{"formula": "MoZr5", "sg": "C2/m", "xc": "r²SCAN", "ΔH_f [eV atom⁻¹]": 0.03}
{"formula": "F3HgO7Ta3", "sg": "Amm2", "xc": "HSE", "ΔH_f [eV atom⁻¹]": -2.63}
{"formula": "Sn3W2O9", "sg": "P63/m", "xc": "r²SCAN", "ΔH_f [eV atom⁻¹]": -1.86}
{"formula": "PtTl2", "sg": "I4/mcm", "xc": "r²SCAN", "ΔH_f [eV atom⁻¹]": -0.10}
{"formula": "Cs2GaSb2", "sg": "Pnma", "xc": "r2SCAN+rVV10", "ΔH_f [eV atom⁻¹]": -0.58}
{"formula": "LiZnTiVN4", "sg": "Pc", "xc": "r²SCAN", "ΔH_f [eV atom⁻¹]": -0.97}
{"formula": "AsIn10Li5", "sg": "P4/mmm", "xc": "r2SCAN+rVV10", "ΔH_f [eV atom⁻¹]": -0.23}
{"formula": "Be4RuSi", "sg": "F-43m", "xc": "r²SCAN", "ΔH_f [eV atom⁻¹]": -0.39}
{"formula": "GeI5La4", "sg": "C2/m", "xc": "r2SCAN+rVV10", "ΔH_f [eV atom⁻¹]": -1.54}
{"formula": "CdSb2", "sg": "I4122", "xc": "r2SCANh", "ΔH_f [eV atom⁻¹]": -0.08}
{"formula": "L10 FeNi", "sg": "P4/mmm", "xc": "OFR2", "ΔH_f [eV atom⁻¹]": -0.07}
{"formula": "Bi3CdLi3Mg2", "sg": "Imm2", "xc": "r2SCAN+rVV10", "ΔH_f [eV atom⁻¹]": -0.46}
{"formula": "CoNi8", "sg": "I4/mmm", "xc": "r²SCAN", "ΔH_f [eV atom⁻¹]": -0.01}
{"formula": "YBi2O4I", "sg": "P4/mmm", "xc": "HSE", "ΔH_f [eV atom⁻¹]": -1.94}
{"formula": "B2CSc2", "sg": "R-3m", "xc": "r²SCAN", "ΔH_f [eV atom⁻¹]": -0.68}
{"formula": "HSbSrZn", "sg": "R-3m", "xc": "r²SCAN", "ΔH_f [eV atom⁻¹]": -0.59}
{"formula": "InLiTe4Zn2", "sg": "Cmcm", "xc": "r²SCAN", "ΔH_f [eV atom⁻¹]": -0.62}
{"formula": "cristobalite-like GeSe2", "sg": "I-42d", "xc": "r2SCAN+rVV10", "ΔH_f [eV atom⁻¹]": -0.30, "experiment": "GeSe2 (phase not stated): formation enthalpy = -93.2 kJ/mol (single crystal, 298.15 K, mean of two discrepant calorimetric methods, uncertainty 12 kJ/mol, fluorine combustion)"}
{"formula": "KO3Pb", "sg": "Pm-3m", "xc": "r2SCAN+rVV10", "ΔH_f [eV atom⁻¹]": -0.95}
{"formula": "Br3Cs2F3Sn", "sg": "P213", "xc": "r²SCAN", "ΔH_f [eV atom⁻¹]": -2.19}
{"formula": "Na2NiSi11", "sg": "P42/mmc", "xc": "HSE", "ΔH_f [eV atom⁻¹]": -0.01}
{"formula": "CuO6Ta2", "sg": "P21/c", "xc": "r2SCAN+U", "ΔH_f [eV atom⁻¹]": -2.65}
{"formula": "HPd6Pm", "sg": "R-3", "xc": "r²SCAN", "ΔH_f [eV atom⁻¹]": -0.42}
{"formula": "Ca2Lu3N4", "sg": "R-3m", "xc": "GGA-PBEsol", "ΔH_f [eV atom⁻¹]": -1.55}